Relaxed structures from a DFT study of the reaction OH* + CF3COOH → O2CCF3* + H2O (surface group's replacement) on hydroxylated bixbyite Y2O3(111), with 3.1 bridging OH per nm²

They can include metastable forms and reference structures, such as a clean host or a free molecule. Learned potentials proposed many of the starting structures, and made any amorphous part.

A slab (C2F3H13O80Y48), relaxed in r2SCAN+rVV10 with the first 49 atoms held:
146
Lattice="14.9658 0 0 -7.4829 12.9608 0 0 0 30" pbc="T T F"
H -1.825 3.313 6.002
H 5.525 9.718 6.001
H -3.696 12.884 6
H 0.259 6.599 6.153
H -1.896 9.438 6.152
H 1.63 9.884 6.155
O -1.912 3.443 6.949
O 5.454 9.577 6.948
O -3.539 12.894 6.947
O 0.044 6.606 7.089
O -1.782 9.615 7.089
O 1.737 9.692 7.09
O 3.625 6.319 7.573
O -3.821 6.657 7.573
O 0.195 12.936 7.573
O 10.947 0.073 7.771
O 9.253 3.141 7.771
O 2.074 3.438 7.77
O 5.58 3.372 7.772
O 7.615 6.438 7.772
O 9.425 9.44 7.77
Y -1.958 5.545 8.085
Y 3.656 8.487 8.086
Y -1.699 11.879 8.085
Y 3.739 2.058 8.239
Y 7.326 2.067 8.162
Y 11.31 2.204 8.24
Y 9.509 5.306 8.162
Y 5.612 5.577 8.162
Y 7.398 8.688 8.24
Y 1.765 5.472 8.427
Y -0.001 8.637 8.361
Y -3.624 8.691 8.426
Y 1.857 11.748 8.427
Y 0.221 2.395 8.503
Y -5.519 11.567 8.505
Y 5.295 11.95 8.504
O 1.839 0.818 8.775
O 13.335 1.179 8.775
O 7.274 10.954 8.776
O 5.481 0.798 9.087
O 11.531 4.343 9.086
O -0.263 4.528 9.118
O 5.435 7.81 9.087
O 3.69 10.464 9.118
O -3.429 10.92 9.118
O -1.657 7.545 9.301
O 1.773 7.75 9.302
O -0.12 10.617 9.302
O 7.567 2.324 10.302
O 5.705 5.242 10.305
O 9.171 5.398 10.303
O 11.03 1.931 10.471
O 3.64 2.437 10.475
O 7.777 8.587 10.476
O 2.047 5.147 10.637
O -4.037 8.615 10.645
O 1.985 12.153 10.646
O 0.233 2.141 10.735
O -5.722 11.68 10.741
O 5.494 12.08 10.74
Y 2.097 0.944 11.09
Y 13.092 1.341 11.109
Y 7.249 10.667 11.114
Y 5.623 1.353 11.183
Y 10.997 4.196 11.188
Y 5.834 7.426 11.189
Y 0.011 4.323 11.324
Y -3.719 10.774 11.338
Y 7.484 4.329 11.36
Y 3.711 10.796 11.352
Y 9.136 1.23 11.454
Y 3.974 4.442 11.482
Y 1.878 7.29 11.532
Y 9.343 7.299 11.479
Y -2.101 7.674 11.526
Y 0.22 10.938 11.554
O -0.225 6.477 11.908
O 1.942 9.512 11.922
O -1.738 9.887 11.926
O 4.031 0.027 12.018
O 12.938 3.473 12.001
O 5.485 9.469 12.011
O 7.183 0.089 12.203
O 11.306 6.188 12.177
O 3.95 6.684 12.175
O 5.788 3.232 12.387
O 9.275 3.401 12.385
O 7.388 6.34 12.389
O 13.193 0.871 13.344
O 7.638 10.99 13.347
O 1.653 1.087 13.357
O 9.566 0.853 13.542
O 0.287 4.122 13.535
O 3.444 4.259 13.583
O 9.478 7.856 13.566
O -3.977 10.696 13.586
O 3.734 11.122 13.58
O 1.658 7.409 13.818
O -1.849 7.78 13.811
O 0.181 10.737 13.864
Y -1.752 3.166 14.207
Y -0.205 6.246 14.158
Y 2.136 9.575 14.218
Y -1.928 9.908 14.22
Y 5.611 9.856 14.218
Y -3.98 12.936 14.155
Y 7.459 12.952 14.295
Y 7.71 0.01 14.402
Y 3.66 6.411 14.417
Y -3.747 6.576 14.422
Y 9.371 3.083 14.54
Y 5.455 3.326 14.534
Y 7.637 6.586 14.541
Y 11.326 0.164 14.586
Y 1.951 3.099 14.593
Y 9.191 9.718 14.583
O 4.036 8.532 14.824
O 7.359 2.2 14.906
O -2.064 5.201 14.863
O 9.384 5.277 14.911
O 5.721 5.482 14.911
O 3.819 1.935 15.094
O 11.362 2.344 15.065
O 7.29 8.686 15.091
O -1.96 12.227 15.116
O -0.043 2.031 15.561
O 5.745 11.91 15.568
O -5.706 11.995 15.563
O 1.913 5.19 15.708
O -3.953 8.653 15.673
O 2.014 12.352 15.796
H -1.993 12.386 16.066
O 1.165 9.366 16.392
O -1.084 9.48 16.395
H -0.278 2.05 16.493
H 5.833 11.705 16.502
H -5.596 12.198 16.495
H 1.817 5.367 16.647
H -3.568 8.735 16.55
H 1.987 11.963 16.673
C 0.06 9.705 16.843
F -0.569 11.731 17.923
C 0.062 10.551 18.146
F 1.295 10.844 18.577
F -0.588 9.931 19.138
